Relaxed structures from a DFT study of Zr on Al's site at the 1/2⟨110⟩ 60° dislocation in Al (Fm-3m)

They can include metastable forms and reference structures, such as a clean host or a free molecule. Learned potentials proposed many of the starting structures, and made any amorphous part.

The defect in the dipole's cell (Al629Zr), relaxed in PBEsol with the first 429 atoms held:
630
Lattice="43.3893 0 -0.7098 1.2841 27.7781 0.7352 0 0 8.5178" pbc="T T T"
Al 25.912 0.876 -0.267
Al 20.826 1.059 -0.305
Al 22.583 3.271 -0.233
Al 24.313 5.518 -0.17
Al 21.109 7.94 -0.125
Al 22.811 10.21 -0.08
Al 24.48 12.485 -0.044
Al 26.127 14.764 -0.018
Al 29.335 19.42 0.063
Al 27.115 21.808 0.186
Al 3.698 10.674 0.251
Al 32.484 21.824 0.323
Al 28.861 24.051 0.342
Al 23.665 24.211 0.286
Al 25.457 26.413 0.371
Al 30.59 26.328 0.469
Al 34.118 24.101 0.629
Al 2.873 1.386 0.794
Al 4.491 3.717 0.83
Al 37.713 21.954 0.808
Al 39.265 24.295 0.781
Al 44.328 24.488 0.819
Al 41.233 19.77 0.943
Al 42.745 22.14 0.854
Al 8.019 1.49 0.991
Al 23.372 0.953 1.127
Al 18.273 1.177 1.109
Al 13.153 1.408 1.09
Al 9.747 3.768 1.118
Al 6.125 5.994 1.135
Al 36.403 19.545 1.119
Al 25.104 3.194 1.203
Al 20.053 3.373 1.179
Al 14.944 3.61 1.175
Al 21.814 5.596 1.242
Al 16.768 5.804 1.251
Al 11.492 6.012 1.274
Al 23.559 7.853 1.292
Al 18.676 8.045 1.302
Al 13.914 8.303 1.338
Al 9.278 8.399 1.398
Al 20.391 10.314 1.353
Al 15.6 10.571 1.396
Al 22.07 12.585 1.393
Al 17.28 12.84 1.433
Al 23.725 14.857 1.426
Al 31.666 19.453 1.421
Al 10.841 10.766 1.463
Al 12.485 13.056 1.479
Al 18.94 15.113 1.468
Al 14.131 15.335 1.505
Al 9.285 15.421 1.545
Al 25.39 17.122 1.455
Al 20.624 17.385 1.509
Al 15.8 17.611 1.541
Al 27.021 19.411 1.516
Al 2.543 26.828 1.519
Al 4.59 8.361 1.597
Al 6.091 10.733 1.584
Al 7.673 13.087 1.55
Al 4.438 15.35 1.617
Al 1.169 17.57 1.647
Al 6.042 17.709 1.586
Al 10.927 17.733 1.557
Al 22.338 19.655 1.564
Al 2.744 19.945 1.594
Al 17.502 19.881 1.586
Al 12.593 20.028 1.586
Al 7.667 20.05 1.58
Al 29.827 21.796 1.633
Al 24.432 21.901 1.617
Al 19.306 22.127 1.638
Al 4.342 22.299 1.57
Al 14.298 22.302 1.631
Al 9.317 22.37 1.6
Al 5.97 24.639 1.578
Al 7.621 26.969 1.622
Al 2.851 12.971 1.67
Al 26.252 24.1 1.717
Al 21.102 24.333 1.704
Al 16.026 24.549 1.694
Al 10.992 24.67 1.651
Al 12.698 26.944 1.728
Al 28.019 26.343 1.823
Al 22.895 26.523 1.777
Al 17.784 26.762 1.766
Al 31.489 24.067 1.857
Al 35.144 21.873 2.079
Al 36.709 24.197 2.152
Al 41.802 24.394 2.223
Al 5.437 1.463 2.298
Al 43.678 19.864 2.326
Al 40.24 22.048 2.268
Al 7.12 3.751 2.441
Al 42.132 17.473 2.403
Al 38.805 19.665 2.425
Al 20.826 1.059 2.534
Al 15.714 1.298 2.523
Al 10.59 1.477 2.476
Al 25.912 0.876 2.572
Al 22.583 3.271 2.606
Al 17.508 3.488 2.596
Al 12.357 3.721 2.583
Al 24.312 5.518 2.669
Al 19.304 5.694 2.663
Al 14.176 5.92 2.684
Al 8.78 6.023 2.666
Al 21.109 7.94 2.714
Al 16.274 8.166 2.736
Al 34.022 19.457 2.706
Al 11.592 8.408 2.785
Al 22.811 10.21 2.76
Al 17.988 10.436 2.791
Al 13.221 10.698 2.846
Al 24.48 12.485 2.796
Al 19.672 12.708 2.832
Al 26.127 14.764 2.822
Al 27.771 17.053 2.838
Al 6.946 8.365 2.88
Al 8.466 10.761 2.934
Al 14.886 12.964 2.875
Al 10.078 13.096 2.929
Al 21.332 14.981 2.868
Al 16.541 15.235 2.907
Al 11.711 15.399 2.942
Al 23.012 17.25 2.905
Al 18.22 17.507 2.947
Al 29.335 19.42 2.902
Al 5.264 13.044 3.023
Al 6.861 15.402 2.995
Al 3.602 17.651 3.031
Al 8.484 17.739 2.988
Al 13.367 17.689 2.969
Al 24.698 19.518 2.963
Al 19.935 19.776 2.998
Al 5.204 20.01 3.003
Al 15.051 19.967 3.008
Al 10.131 20.057 3.002
Al 27.115 21.808 3.026
Al 1.852 22.226 2.984
Al 6.83 22.35 3.002
Al 11.806 22.353 3.037
Al 3.457 24.572 2.968
Al 8.481 24.676 3.034
Al 5.082 26.911 2.983
Al 3.698 10.674 3.091
Al 2.017 15.271 3.087
Al 21.842 22.017 3.05
Al 16.796 22.224 3.058
Al 23.665 24.211 3.125
Al 18.557 24.448 3.121
Al 13.506 24.626 3.097
Al 10.161 26.978 3.105
Al 32.484 21.824 3.162
Al 28.861 24.051 3.181
Al 25.457 26.413 3.21
Al 20.337 26.644 3.191
Al 15.237 26.868 3.173
Al 30.59 26.328 3.308
Al 34.118 24.101 3.468
Al 2.873 1.386 3.633
Al 37.713 21.954 3.647
Al 39.265 24.295 3.62
Al 4.491 3.717 3.669
Al 42.745 22.14 3.694
Al 44.328 24.488 3.658
Al 8.019 1.49 3.83
Al 41.233 19.77 3.782
Al 18.273 1.177 3.948
Al 13.153 1.408 3.929
Al 23.372 0.953 3.966
Al 25.104 3.194 4.042
Al 20.053 3.373 4.018
Al 14.944 3.61 4.014
Al 9.747 3.768 3.958
Al 6.125 5.994 3.974
Al 36.403 19.545 3.958
Al 21.814 5.596 4.082
Al 16.768 5.804 4.09
Al 11.492 6.012 4.114
Al 23.559 7.853 4.131
Al 18.676 8.045 4.142
Al 13.914 8.303 4.177
Al 9.278 8.399 4.238
Al 20.391 10.314 4.192
Al 15.6 10.571 4.235
Al 22.07 12.585 4.233
Al 10.841 10.766 4.302
Al 17.28 12.84 4.272
Al 12.485 13.056 4.318
Al 23.725 14.857 4.265
Al 18.94 15.113 4.308
Al 14.131 15.335 4.344
Al 25.39 17.122 4.294
Al 20.624 17.385 4.349
Al 31.666 19.453 4.26
Al 4.59 8.361 4.436
Al 6.091 10.733 4.423
Al 7.673 13.087 4.389
Al 9.285 15.421 4.384
Al 15.8 17.611 4.38
Al 6.042 17.709 4.425
Al 10.927 17.733 4.397
Al 27.021 19.411 4.355
Al 22.338 19.655 4.403
Al 2.744 19.945 4.433
Al 17.502 19.881 4.426
Al 12.593 20.028 4.425
Al 7.667 20.05 4.419
Al 4.342 22.299 4.409
Al 9.317 22.37 4.44
Al 5.97 24.639 4.417
Al 2.543 26.828 4.358
Al 2.851 12.971 4.509
Al 4.438 15.35 4.456
Al 1.169 17.57 4.487
Al 29.827 21.796 4.472
Al 24.432 21.901 4.456
Al 19.306 22.127 4.477
Al 14.298 22.302 4.47
Al 21.102 24.333 4.543
Al 16.026 24.549 4.533
Al 10.992 24.67 4.49
Al 7.621 26.969 4.461
Al 26.252 24.1 4.556
Al 22.895 26.523 4.617
Al 17.784 26.762 4.605
Al 12.698 26.944 4.567
Al 31.489 24.067 4.696
Al 28.019 26.343 4.662
Al 35.144 21.873 4.918
Al 36.709 24.197 4.991
Al 5.437 1.463 5.137
Al 40.24 22.048 5.107
Al 41.802 24.394 5.062
Al 42.132 17.473 5.243
Al 43.678 19.864 5.165
Al 10.59 1.477 5.316
Al 7.12 3.751 5.281
Al 38.805 19.665 5.265
Al 25.912 0.876 5.411
Al 20.826 1.059 5.374
Al 15.714 1.298 5.362
Al 22.583 3.271 5.445
Al 17.508 3.488 5.436
Al 12.357 3.721 5.422
Al 24.312 5.518 5.508
Al 19.304 5.694 5.502
Al 14.176 5.92 5.523
Al 8.78 6.023 5.506
Al 34.022 19.457 5.545
Al 21.109 7.94 5.553
Al 16.274 8.166 5.576
Al 11.592 8.408 5.624
Al 22.811 10.21 5.599
Al 17.988 10.436 5.63
Al 24.48 12.485 5.635
Al 6.946 8.365 5.72
Al 13.221 10.698 5.685
Al 19.672 12.708 5.671
Al 14.886 12.964 5.714
Al 26.127 14.764 5.661
Al 21.332 14.981 5.707
Al 16.541 15.235 5.746
Al 27.771 17.053 5.677
Al 23.012 17.25 5.744
Al 29.335 19.42 5.742
Al 8.466 10.761 5.773
Al 10.078 13.096 5.768
Al 6.861 15.402 5.835
Al 11.711 15.399 5.781
Al 18.22 17.507 5.787
Al 8.484 17.739 5.827
Al 13.367 17.689 5.809
Al 24.698 19.518 5.802
Al 19.935 19.776 5.837
Al 5.204 20.01 5.842
Al 15.051 19.967 5.847
Al 10.131 20.057 5.841
Al 1.852 22.226 5.823
Al 6.83 22.35 5.841
Al 3.457 24.572 5.807
Al 5.082 26.911 5.823
Al 3.698 10.674 5.93
Al 5.264 13.044 5.863
Al 2.017 15.271 5.926
Al 3.602 17.651 5.871
Al 27.115 21.808 5.865
Al 21.842 22.017 5.889
Al 16.796 22.224 5.897
Al 11.806 22.353 5.877
Al 13.506 24.626 5.936
Al 8.481 24.676 5.873
Al 10.161 26.978 5.945
Al 32.484 21.824 6.002
Al 28.861 24.051 6.02
Al 23.665 24.211 5.965
Al 18.557 24.448 5.96
Al 25.457 26.413 6.049
Al 20.337 26.644 6.031
Al 15.237 26.868 6.012
Al 30.59 26.328 6.147
Al 34.118 24.101 6.307
Al 2.873 1.386 6.472
Al 4.491 3.717 6.508
Al 37.713 21.954 6.486
Al 42.745 22.14 6.533
Al 39.265 24.295 6.459
Al 44.328 24.488 6.497
Al 41.233 19.77 6.622
Al 8.019 1.49 6.669
Al 23.372 0.953 6.806
Al 18.273 1.177 6.787
Al 13.153 1.408 6.769
Al 9.747 3.768 6.797
Al 6.125 5.994 6.814
Al 36.403 19.545 6.797
Al 25.104 3.194 6.882
Al 20.053 3.373 6.858
Al 14.944 3.61 6.853
Al 21.814 5.596 6.921
Al 16.768 5.804 6.929
Al 11.493 6.012 6.953
Al 23.559 7.853 6.971
Al 18.676 8.045 6.981
Al 13.914 8.303 7.016
Al 20.391 10.314 7.032
Al 9.278 8.399 7.077
Al 15.6 10.571 7.074
Al 10.841 10.766 7.142
Al 22.07 12.585 7.072
Al 17.28 12.84 7.112
Al 23.725 14.857 7.105
Al 18.94 15.113 7.147
Al 25.39 17.122 7.134
Al 31.666 19.453 7.1
Al 7.673 13.087 7.228
Al 12.485 13.056 7.157
Al 14.131 15.335 7.183
Al 9.285 15.421 7.223
Al 20.624 17.385 7.188
Al 15.8 17.611 7.219
Al 10.927 17.733 7.236
Al 27.021 19.411 7.194
Al 22.338 19.655 7.243
Al 4.342 22.299 7.248
Al 2.543 26.828 7.197
Al 4.59 8.361 7.275
Al 6.091 10.733 7.262
Al 2.851 12.971 7.348
Al 4.438 15.35 7.295
Al 1.169 17.57 7.326
Al 6.042 17.709 7.265
Al 2.744 19.945 7.273
Al 17.502 19.881 7.265
Al 12.593 20.028 7.264
Al 7.667 20.05 7.258
Al 29.827 21.796 7.312
Al 24.432 21.901 7.295
Al 19.306 22.127 7.316
Al 14.298 22.302 7.31
Al 9.317 22.37 7.279
Al 5.97 24.639 7.256
Al 10.992 24.67 7.33
Al 7.621 26.969 7.301
Al 26.252 24.1 7.396
Al 21.102 24.333 7.382
Al 16.026 24.549 7.372
Al 17.784 26.762 7.445
Al 12.698 26.944 7.406
Al 31.489 24.067 7.536
Al 28.019 26.343 7.502
Al 22.895 26.523 7.456
Al 35.144 21.873 7.758
Al 36.709 24.197 7.831
Al 40.24 22.048 7.947
Al 41.802 24.394 7.901
Al 5.437 1.463 7.977
Al 43.678 19.864 8.005
Al 7.12 3.751 8.12
Al 42.132 17.473 8.082
Al 38.805 19.665 8.104
Al 15.714 1.298 8.202
Al 10.59 1.477 8.155
Al 17.508 3.488 8.275
Al 12.357 3.721 8.262
Al 19.304 5.694 8.341
Al 8.78 6.023 8.345
Al 14.176 5.92 8.362
Al 16.274 8.166 8.415
Al 34.022 19.457 8.385
Al 11.592 8.408 8.464
Al 17.988 10.436 8.47
Al 13.221 10.698 8.524
Al 19.672 12.708 8.511
Al 21.332 14.981 8.546
Al 27.771 17.053 8.516
Al 6.946 8.365 8.559
Al 8.466 10.761 8.613
Al 14.886 12.964 8.553
Al 10.078 13.096 8.607
Al 16.541 15.235 8.586
Al 11.711 15.399 8.621
Al 23.012 17.25 8.583
Al 18.22 17.507 8.626
Al 13.367 17.689 8.648
Al 24.698 19.518 8.641
Al 3.457 24.572 8.647
Al 5.264 13.044 8.702
Al 6.861 15.402 8.674
Al 3.602 17.651 8.71
Al 8.484 17.739 8.667
Al 19.935 19.776 8.677
Al 5.204 20.01 8.681
Al 15.051 19.967 8.687
Al 10.131 20.057 8.68
Al 21.842 22.017 8.728
Al 1.852 22.226 8.663
Al 16.796 22.224 8.737
Al 6.83 22.35 8.681
Al 11.806 22.353 8.716
Al 8.481 24.676 8.713
Al 5.082 26.911 8.662
Al 2.017 15.271 8.766
Al 18.557 24.448 8.8
Al 13.506 24.626 8.776
Al 10.161 26.978 8.784
Al 20.337 26.644 8.87
Al 15.237 26.868 8.852
Al 42.285 10.45 -0.291
Al 39.02 12.664 -0.26
Al 30.984 0.845 -0.166
Al 27.612 3.151 -0.191
Al 40.777 8.044 -0.184
Al 37.455 10.264 -0.185
Al 34.168 12.479 -0.15
Al 36.073 0.986 -0.061
Al 32.624 3.16 -0.121
Al 37.676 3.322 -0.064
Al 29.287 5.451 -0.143
Al 34.25 5.494 -0.106
Al 39.254 5.673 -0.102
Al 26.014 7.795 -0.126
Al 30.933 7.773 -0.118
Al 35.863 7.87 -0.119
Al 27.68 10.089 -0.096
Al 32.565 10.11 -0.124
Al 29.32 12.402 -0.083
Al 30.938 14.735 -0.088
Al 41.158 1.183 0
Al 42.74 3.519 -0.027
Al 2.213 8.271 0.342
Al 0.902 5.863 0.654
Al 35.741 26.43 0.665
Al 40.848 26.627 0.754
Al 42.993 15.172 1.013
Al 39.717 17.365 1.043
Al 41.428 12.761 1.097
Al 38.172 14.957 1.145
Al 28.447 0.842 1.195
Al 43.203 8.151 1.167
Al 39.882 10.363 1.188
Al 36.604 12.569 1.214
Al 34.915 17.146 1.211
Al 33.523 0.896 1.314
Al 30.12 3.139 1.265
Al 35.137 3.222 1.329
Al 26.803 5.467 1.263
Al 31.762 5.451 1.294
Al 36.736 5.582 1.309
Al 41.763 5.768 1.326
Al 28.472 7.764 1.298
Al 33.405 7.786 1.293
Al 38.32 7.972 1.265
Al 25.239 10.133 1.331
Al 30.122 10.081 1.311
Al 35.027 10.175 1.269
Al 31.749 12.421 1.305
Al 33.345 14.782 1.28
Al 38.614 1.078 1.39
Al 40.196 3.42 1.37
Al 26.898 12.421 1.358
Al 28.533 14.725 1.372
Al 30.144 17.062 1.368
Al 1.301 10.569 1.763
Al 33.173 26.355 2.002
Al 1.905 3.621 2.149
Al 38.296 26.525 2.141
Al 0.317 1.287 2.161
Al 3.471 5.944 2.222
Al 43.395 26.728 2.2
Al 43.833 12.868 2.449
Al 40.582 15.066 2.5
Al 37.312 17.251 2.54
Al 27.613 3.15 2.649
Al 40.774 8.045 2.644
Al 37.46 10.274 2.641
Al 42.288 10.452 2.55
Al 39.021 12.667 2.579
Al 35.758 14.853 2.636
Al 30.984 0.846 2.679
Al 32.623 3.162 2.717
Al 29.287 5.45 2.7
Al 34.254 5.499 2.723
Al 39.258 5.675 2.733
Al 26.013 7.795 2.714
Al 30.931 7.772 2.713
Al 35.867 7.873 2.685
Al 27.679 10.088 2.741
Al 32.566 10.113 2.709
Al 34.169 12.478 2.682
Al 32.519 17.089 2.719
Al 36.072 0.987 2.781
Al 41.157 1.183 2.835
Al 37.677 3.321 2.767
Al 42.742 3.518 2.809
Al 29.318 12.404 2.754
Al 30.938 14.737 2.751
Al 2.213 8.271 3.183
Al 0.9 5.865 3.49
Al 35.74 26.43 3.507
Al 40.847 26.626 3.595
Al 41.426 12.759 3.941
Al 42.993 15.17 3.854
Al 39.716 17.366 3.885
Al 28.445 0.842 4.034
Al 43.196 8.153 4.005
Al 39.867 10.347 4.025
Al 38.169 14.956 3.988
Al 30.12 3.141 4.107
Al 26.802 5.468 4.103
Al 31.783 5.465 4.13
Al 36.775 5.564 4.14
Al 28.478 7.765 4.138
Al 33.38 7.81 4.117
Al 38.34 7.95 4.09
Al 30.111 10.094 4.148
Al 35 10.186 4.093
Al 31.733 12.428 4.143
Al 36.597 12.545 4.053
Al 33.347 14.778 4.118
Al 34.913 17.144 4.053
Al 33.525 0.901 4.157
Al 38.611 1.084 4.229
Al 35.145 3.239 4.163
Al 40.22 3.411 4.206
Al 41.779 5.757 4.161
Al 25.242 10.132 4.17
Al 26.895 12.424 4.197
Al 28.53 14.728 4.21
Al 30.145 17.06 4.207
Al 1.299 10.569 4.604
Al 33.175 26.352 4.839
Al 0.321 1.283 4.999
Al 1.906 3.62 4.987
Al 38.298 26.531 4.98
Al 43.391 26.731 5.039
Al 3.468 5.945 5.06
Al 43.832 12.866 5.289
Al 40.582 15.064 5.337
Al 42.275 10.447 5.387
Al 39.016 12.659 5.418
Al 37.31 17.251 5.38
Al 30.983 0.844 5.515
Al 27.615 3.153 5.488
Al 29.304 5.456 5.538
Zr 35.864 7.871 5.541
Al 40.773 8.032 5.487
Al 37.451 10.263 5.488
Al 34.159 12.47 5.522
Al 35.758 14.836 5.472
Al 36.072 0.998 5.619
Al 32.627 3.169 5.557
Al 37.691 3.325 5.614
Al 42.755 3.511 5.649
Al 34.255 5.497 5.568
Al 39.285 5.658 5.575
Al 26.014 7.794 5.553
Al 30.939 7.786 5.558
Al 27.678 10.091 5.582
Al 32.55 10.123 5.553
Al 29.311 12.409 5.596
Al 30.934 14.737 5.59
Al 32.52 17.089 5.558
Al 41.162 1.182 5.676
Al 2.21 8.272 6.021
Al 0.902 5.863 6.33
Al 35.741 26.433 6.344
Al 40.845 26.629 6.433
Al 42.993 15.171 6.693
Al 39.716 17.367 6.724
Al 43.196 8.152 6.845
Al 41.427 12.758 6.773
Al 38.168 14.956 6.821
Al 28.445 0.843 6.874
Al 30.121 3.142 6.939
Al 26.803 5.468 6.939
Al 39.866 10.348 6.871
Al 36.597 12.546 6.897
Al 34.913 17.144 6.889
Al 33.526 0.902 6.988
Al 35.148 3.242 7.011
Al 31.782 5.467 6.977
Al 36.767 5.572 7
Al 41.779 5.757 7.006
Al 28.478 7.764 6.976
Al 33.385 7.807 6.987
Al 38.349 7.948 6.957
Al 25.242 10.132 7.01
Al 30.112 10.092 6.993
Al 34.995 10.192 6.961
Al 26.895 12.425 7.037
Al 31.734 12.428 6.986
Al 33.347 14.779 6.956
Al 30.145 17.059 7.046
Al 38.611 1.084 7.071
Al 40.217 3.413 7.052
Al 28.53 14.727 7.051
Al 1.298 10.569 7.44
Al 33.173 26.352 7.678
Al 0.321 1.285 7.841
Al 1.907 3.62 7.828
Al 38.297 26.529 7.817
Al 3.469 5.944 7.9
Al 43.391 26.73 7.878
Al 43.833 12.868 8.126
Al 40.581 15.064 8.174
Al 37.311 17.253 8.218
Al 35.757 14.853 8.31
Al 32.52 17.09 8.396

The defect in the perfect supercell (Al242Zr), relaxed in PBEsol with the first 39 atoms held:
243
Lattice="22.1298 0 1.4196 12.2943 20.8642 1.4196 0 0 8.5178" pbc="T T T"
Al 7.377 6.955 1.42
Al 9.016 9.273 1.42
Al 8.196 4.637 2.839
Al 9.836 6.955 2.839
Al 6.557 9.273 2.839
Al 11.475 9.273 2.839
Al 18.032 11.591 2.839
Al 22.949 11.591 2.839
Al 19.671 13.91 2.839
Al 21.31 16.228 2.839
Al 7.377 6.955 4.259
Al 9.016 9.273 4.259
Al 20.491 11.591 4.259
Al 25.408 11.591 4.259
Al 22.13 13.91 4.259
Al 8.196 4.637 5.679
Al 9.836 6.955 5.679
Al 6.557 9.273 5.679
Al 11.475 9.273 5.679
Al 18.032 11.591 5.679
Al 22.949 11.591 5.679
Al 19.671 13.91 5.679
Al 21.31 16.228 5.679
Al 7.377 6.955 7.098
Al 9.016 9.273 7.098
Al 20.491 11.591 7.098
Al 25.408 11.591 7.098
Al 22.13 13.91 7.098
Al 8.196 4.637 8.518
Al 9.836 6.955 8.518
Al 6.557 9.273 8.518
Al 11.475 9.273 8.518
Al 18.032 11.591 8.518
Al 22.949 11.591 8.518
Al 19.671 13.91 8.518
Al 21.31 16.228 8.518
Al 20.491 11.591 9.937
Al 25.408 11.591 9.937
Al 22.13 13.91 9.937
Al 0.023 0.006 0.016
Al 2.465 0.004 1.424
Al 7.38 0 1.419
Al 12.295 -0.001 1.418
Al 4.097 2.325 1.421
Al 9.016 2.32 1.42
Al 13.919 2.332 1.419
Al 18.853 2.334 1.441
Al 5.737 4.638 1.419
Al 10.65 4.641 1.419
Al 15.56 4.646 1.422
Al 12.292 6.96 1.421
Al 17.215 6.951 1.417
Al 13.938 9.274 1.418
Al 10.652 11.595 1.42
Al 15.57 11.59 1.419
Al 12.292 13.913 1.419
Al 13.948 16.22 1.423
Al 4.923 0.003 2.84
Al 9.835 0.002 2.838
Al 1.653 2.346 2.84
Al 6.557 2.323 2.84
Al 11.472 2.321 2.841
Al 16.397 2.319 2.845
Al 21.332 2.346 2.85
Al 3.286 4.649 2.841
Al 13.113 4.643 2.841
Al 18.035 4.639 2.845
Al 22.969 4.657 2.84
Al 4.918 6.957 2.84
Al 14.755 6.957 2.84
Al 19.675 6.955 2.839
Al 24.596 6.964 2.837
Al 16.394 9.274 2.839
Al 21.312 9.276 2.838
Al 26.231 9.272 2.842
Al 8.195 11.588 2.839
Al 13.111 11.589 2.839
Al 27.866 11.587 2.838
Al 9.831 13.911 2.837
Al 14.754 13.907 2.842
Al 24.587 13.906 2.839
Al 29.503 13.903 2.833
Al 11.472 16.224 2.845
Al 16.397 16.225 2.841
Al 26.225 16.221 2.834
Al 31.132 16.23 2.844
Al 13.111 18.549 2.846
Al 18.034 18.546 2.84
Al 22.951 18.546 2.838
Al 27.869 18.532 2.845
Al 19.674 0.002 2.855
Al 32.785 18.529 2.861
Al 29.485 20.86 2.856
Al 2.465 0.006 4.257
Al 7.378 -0.001 4.261
Al 22.125 0.028 4.26
Al 4.099 2.325 4.261
Al 9.011 2.321 4.26
Al 13.935 2.319 4.259
Al 18.883 2.323 4.259
Al 5.737 4.64 4.26
Al 10.656 4.635 4.26
Al 15.577 4.636 4.258
Al 20.507 4.658 4.261
Al 12.296 6.956 4.258
Al 17.213 6.956 4.259
Al 22.138 6.966 4.26
Al 13.931 9.275 4.26
Al 18.856 9.273 4.26
Al 23.774 9.279 4.258
Al 10.651 11.591 4.258
Al 15.576 11.589 4.258
Al 12.294 13.908 4.26
Al 17.212 13.908 4.26
Al 27.039 13.901 4.253
Al 13.93 16.228 4.26
Al 18.851 16.23 4.258
Al 23.77 16.224 4.258
Al 28.668 16.208 4.257
Al 15.571 18.545 4.26
Al 20.495 18.544 4.258
Al 25.408 18.54 4.258
Al 30.307 18.522 4.267
Al 27.042 20.859 4.261
Al 0.022 0.005 5.663
Al 4.918 0.002 5.68
Al 9.832 0.001 5.68
Al 19.669 -0.002 5.664
Al 1.638 2.332 5.674
Al 6.556 2.319 5.68
Al 11.472 2.319 5.678
Al 16.396 2.316 5.673
Al 21.33 2.343 5.671
Al 3.282 4.644 5.684
Al 13.11 4.639 5.677
Al 18.035 4.641 5.674
Al 22.969 4.656 5.681
Al 4.92 6.959 5.679
Al 14.753 6.957 5.676
Al 19.676 6.953 5.681
Al 24.598 6.964 5.685
Al 16.396 9.275 5.679
Al 21.312 9.276 5.679
Al 26.232 9.275 5.677
Al 8.195 11.588 5.68
Al 13.114 11.591 5.679
Al 27.864 11.586 5.68
Al 9.832 13.909 5.679
Al 14.752 13.907 5.678
Al 24.589 13.907 5.679
Al 29.499 13.899 5.678
Al 11.473 16.226 5.673
Al 16.394 16.221 5.678
Al 26.221 16.215 5.677
Al 31.13 16.207 5.677
Al 13.11 18.546 5.673
Al 18.035 18.544 5.678
Al 22.95 18.542 5.678
Al 27.854 18.518 5.678
Al 32.754 18.542 5.679
Al 29.512 20.836 5.678
Al 24.584 20.862 5.678
Al 7.379 0 7.099
Al 12.296 -0.001 7.098
Al 4.086 2.315 7.098
Al 9.018 2.32 7.098
Al 13.921 2.331 7.097
Al 18.852 2.335 7.077
Al 5.737 4.635 7.099
Al 10.651 4.642 7.097
Al 15.559 4.645 7.095
Al 20.505 4.635 7.094
Al 12.291 6.96 7.097
Al 17.215 6.952 7.1
Al 22.135 6.962 7.105
Al 13.937 9.274 7.099
Al 18.855 9.27 7.098
Al 23.772 9.278 7.1
Al 10.654 11.592 7.099
Al 15.57 11.59 7.1
Al 12.292 13.913 7.101
Al 17.215 13.904 7.097
Al 27.041 13.901 7.101
Al 13.947 16.218 7.096
Al 18.856 16.224 7.099
Al 23.77 16.227 7.099
Al 28.668 16.207 7.098
Al 15.588 18.533 7.099
Al 20.49 18.545 7.098
Al 25.41 18.539 7.098
Al 30.305 18.518 7.088
Al 27.042 20.86 7.094
Al 4.917 0.001 8.518
Al 9.834 0 8.517
Al 14.751 0.012 8.516
Zr 19.671 0 8.518
Al 1.64 2.33 8.525
Al 6.556 2.318 8.517
Al 11.47 2.322 8.518
Al 16.372 2.328 8.517
Al 21.326 2.338 8.517
Al 3.281 4.644 8.517
Al 13.096 4.648 8.517
Al 18.02 4.631 8.518
Al 22.963 4.651 8.52
Al 19.675 6.944 8.518
Al 4.92 6.955 8.52
Al 14.752 6.955 8.517
Al 24.595 6.964 8.52
Al 16.395 9.273 8.518
Al 21.309 9.273 8.519
Al 26.23 9.275 8.521
Al 8.198 11.591 8.517
Al 13.112 11.591 8.518
Al 27.865 11.588 8.517
Al 9.832 13.92 8.518
Al 14.754 13.909 8.519
Al 24.587 13.909 8.516
Al 29.504 13.904 8.52
Al 11.486 16.233 8.518
Al 16.411 16.216 8.519
Al 26.226 16.221 8.519
Al 31.129 16.228 8.511
Al 13.135 18.536 8.52
Al 18.037 18.543 8.518
Al 22.95 18.547 8.519
Al 27.867 18.535 8.51
Al 32.784 18.531 8.497
Al 14.756 20.852 8.52
Al 29.484 20.858 8.502
Al 20.508 4.636 9.945
Al 22.134 6.961 9.936
Al 18.854 9.271 9.937
Al 23.773 9.277 9.939
Al 17.216 13.904 9.939
Al 27.042 13.901 9.936
Al 18.855 16.223 9.938
Al 23.77 16.23 9.937
Al 28.674 16.214 9.936
Al 15.586 18.533 9.939
Al 20.489 18.545 9.938
Al 25.42 18.55 9.938
Al 30.311 18.527 9.938
